Computed values

We ran PBE0-D3(BJ) on the gas-phase reaction MoEt6 → MoHEt5 + C2H4 and found that its magnitude of the imaginary vibrational frequency at the first-order saddle point is 85 cm^-1, its C-H distance of the breaking bond at the TS is 2.303 Å, its Mo-C distance of the breaking bond at the TS is 3.015 Å and its forming Mo-H bond length in the transition state is 1.641 Å.